First-principles data

Calculations on monoclinic Ti3FeBi5O15 in P21, #4 with r²SCAN+U yield a Vzz at the Fe nucleus of 2.58 ×10²¹ V/m² and an EFG asymmetry parameter η at the Fe site of 0.68.

Calculations on monoclinic RhSbAs in P21/c, #14 with r²SCAN yield an electron effective mass me* at 6° to [101] of 1.1 m₀ and an electron mass transverse to that direction of 0.27 m₀.